Calculated properties

gas-phase protolysis SiH(N(CH3)2)3 + CH3OH → SiH(N(CH3)2)2(OCH3) + HN(CH3)2 / ωB97M-V//ωB97X-D3(BJ) / Eckart tunneling factor at the highest transition state (100 °C) 2.1 / Eckart tunneling factor at the highest transition state (200 °C) 1.6 / Eckart tunneling factor at the highest transition state (300 °C) 1.4 / Eckart tunneling factor at the highest transition state (400 °C) 1.2
gas-phase ligand exchange Rh(hfac)(CO)2 + BH3 → RhH(CO)2 + BH2OC(CF3)(CHC(CF3)(O)), hfac: hexafluoroacetylacetonate / ωB97M-V//ωB97X-D3(BJ) / Eckart tunneling factor at the highest transition state (100 °C) 1 / Eckart tunneling factor at the highest transition state (200 °C) 1 / Eckart tunneling factor at the highest transition state (300 °C) 1 / Eckart tunneling factor at the highest transition state (400 °C) 1